## Cl1 F1 Ge1 (P2_1)
r²SCAN+rVV10 results
volumetric mass density: 3.28 g/cm3
decomposition energy (negative if stable): 30 meV/atom
cohesion energy: 3.65 eV atom⁻¹

## TlY2O2 (I4/mmm)
r2SCAN results
volumetric mass density: 6.67 g/cm3
decomposition energy (negative if stable): 56 meV/atom
cohesion energy: 5.87 eV atom⁻¹
DOS at the Fermi level: 0.43 per eV per atom

## As1 O4 Rh1 (Cmcm)
r2SCAN results
volumetric mass density: 5.87 g/cm3
decomposition energy (negative if stable): 26 meV/atom
cohesion energy: 4.37 eV atom⁻¹

## TiAl2 (I41/amd)
r2SCAN results
volumetric mass density: 3.59 g/cm3
decomposition energy (negative if stable): -20 meV/atom
cohesion energy: 4.43 eV atom⁻¹
DOS at the Fermi level: 0.33 per eV per atom
measured: density = 3.512 g/cm³ (X-ray density)

## KNaGa2Al2 (P4mm)
r2SCAN results
volumetric mass density: 2.87 g/cm3
decomposition energy (negative if stable): 48 meV/atom
DOS at the Fermi level: 0.51 per eV per atom

## cubic cesium tin bromide
r²SCAN+rVV10 results
volumetric mass density: 4.24 g/cm3
decomposition energy (negative if stable): 6 meV/atom
cohesion energy: 3.09 eV atom⁻¹

## hexagonal beta-copper(I) thiocyanate
r2SCAN results
volumetric mass density: 2.98 g/cm3
decomposition energy (negative if stable): 286 meV/atom
cohesion energy: 4.68 eV atom⁻¹
measured: CuSCN (phase not stated): density = 2.85 g/cm³ (288 to 298 K)

## Bi4 Rb5 (C2/m)
r²SCAN+rVV10 results
volumetric mass density: 5.07 g/cm3
decomposition energy (negative if stable): 0 meV/atom
cohesion energy: 2.08 eV atom⁻¹
DOS at the Fermi level: 0.24 per eV per atom

## Ba1 Bi2 O4 (C2/m)
r2SCAN results
volumetric mass density: 6.82 g/cm3
cohesion energy: 4.40 eV atom⁻¹

## monoclinic gallium(III) sulfide
r2SCAN results
volumetric mass density: 3.56 g/cm3
decomposition energy (negative if stable): -32 meV/atom
cohesion energy: 3.72 eV atom⁻¹
measured: density = 3.65 g/cm³ (298 K), cohesive energy = 3.92 eV per atom (heats of formation)

## Ga1 Li1 Mg1 (P-62m)
PBEsol results
volumetric mass density: 3.19 g/cm3
DOS at the Fermi level: 0.28 per eV per atom

## In2 Ni1 Zr5 (I4/mcm)
r²SCAN+rVV10 results
volumetric mass density: 7.33 g/cm3
decomposition energy (negative if stable): 58 meV/atom
cohesion energy: 5.35 eV atom⁻¹
DOS at the Fermi level: 0.81 per eV per atom

## LiWO3(OH)·H2O (P2_1)
r²SCAN+rVV10 results
volumetric mass density: 4.81 g/cm3
decomposition energy (negative if stable): 39 meV/atom
cohesion energy: 4.89 eV atom⁻¹

## zinc orthostannate (Pbam)
r2SCAN results
volumetric mass density: 6.44 g/cm3
decomposition energy (negative if stable): 36 meV/atom
cohesion energy: 4.21 eV atom⁻¹
measured: Zn2SnO4 (spinel, Fd-3m): density = 6.393 g/cm³ (X-ray density)

## Ca2 Hf1 N4 Ta1 (R-3m)
r2SCAN results
volumetric mass density: 8.24 g/cm3
decomposition energy (negative if stable): 15 meV/atom
cohesion energy: 6.32 eV atom⁻¹
DOS at the Fermi level: 0.16 per eV per atom

## Au1 Sn1 Th1 (P6_3/mmc)
r2SCAN results
volumetric mass density: 11.95 g/cm3
decomposition energy (negative if stable): 65 meV/atom
cohesion energy: 4.89 eV atom⁻¹
DOS at the Fermi level: 0.64 per eV per atom

## sodium bismuth tungstate (I-4)
r²SCAN+rVV10 results
volumetric mass density: 7.75 g/cm3
decomposition energy (negative if stable): -13 meV/atom
cohesion energy: 5.80 eV atom⁻¹

## Ru1 Si2 Tc1 (Fm-3m)
r2SCAN results
volumetric mass density: 8.45 g/cm3
decomposition energy (negative if stable): 44 meV/atom
cohesion energy: 6.02 eV atom⁻¹
DOS at the Fermi level: 0.50 per eV per atom

## B1 Be1 K1 O3 (P6_3/m)
r²SCAN+rVV10 results
volumetric mass density: 2.40 g/cm3
decomposition energy (negative if stable): 53 meV/atom
cohesion energy: 5.90 eV atom⁻¹

## SrGeH6 (R-3m)
r²SCAN+rVV10 results
volumetric mass density: 3.41 g/cm3
decomposition energy (negative if stable): 152 meV/atom
cohesion energy: 2.61 eV atom⁻¹

## In1 Mg5 (P-3m1)
r2SCAN results
volumetric mass density: 2.84 g/cm3
decomposition energy (negative if stable): 57 meV/atom
cohesion energy: 1.84 eV atom⁻¹
DOS at the Fermi level: 0.40 per eV per atom

## Ba1 Ga1 H5 (Pmn2_1)
r2SCAN results
volumetric mass density: 3.59 g/cm3
decomposition energy (negative if stable): -4 meV/atom
cohesion energy: 2.70 eV atom⁻¹

## ordered CuSe0.5S0.5 (P-4m2)
r2SCAN results
volumetric mass density: 5.31 g/cm3
decomposition energy (negative if stable): 13 meV/atom
cohesion energy: 3.56 eV atom⁻¹
DOS at the Fermi level: 0.82 per eV per atom

## Zr2OsN2 (I4/mmm)
r2SCAN results
volumetric mass density: 10.56 g/cm3
cohesion energy: 7.30 eV atom⁻¹
DOS at the Fermi level: 0.31 per eV per atom

## Hf1 Nb1 Sb1 (Pnma)
r2SCAN results
volumetric mass density: 10.58 g/cm3
decomposition energy (negative if stable): -9 meV/atom
cohesion energy: 5.60 eV atom⁻¹
DOS at the Fermi level: 0.45 per eV per atom

## Ba5Sb2O2 (P4/mmm)
r2SCAN results
volumetric mass density: 5.27 g/cm3
cohesion energy: 4.30 eV atom⁻¹

## N5 Zr4 (C2/m)
r²SCAN+rVV10 results
volumetric mass density: 6.11 g/cm3
decomposition energy (negative if stable): 3 meV/atom
cohesion energy: 7.23 eV atom⁻¹
DOS at the Fermi level: 0.22 per eV per atom

## half-Heusler MgPdSb
r²SCAN+rVV10 results
volumetric mass density: 6.80 g/cm3
decomposition energy (negative if stable): -48 meV/atom
cohesion energy: 3.67 eV atom⁻¹
DOS at the Fermi level: 0.40 per eV per atom

## potassium hexafluoroantimonate (P4_2/mcm)
r²SCAN+rVV10 results
volumetric mass density: 3.56 g/cm3
decomposition energy (negative if stable): 16 meV/atom
cohesion energy: 3.93 eV atom⁻¹
measured: KSbF6 (cubic, Ia-3): density = 3.457 g/cm³

## Ba1 Br3 F1 Sn1 (P2_1/m)
r²SCAN+rVV10 results
volumetric mass density: 4.52 g/cm3
cohesion energy: 3.92 eV atom⁻¹

## NaB2AsO6 (Fdd2)
r2SCAN results
volumetric mass density: 3.35 g/cm3
decomposition energy (negative if stable): 101 meV/atom
cohesion energy: 5.35 eV atom⁻¹

## Sc2(SeO3)3·3H2O (R3c)
r2SCAN results
volumetric mass density: 3.11 g/cm3
decomposition energy (negative if stable): -2 meV/atom
cohesion energy: 4.36 eV atom⁻¹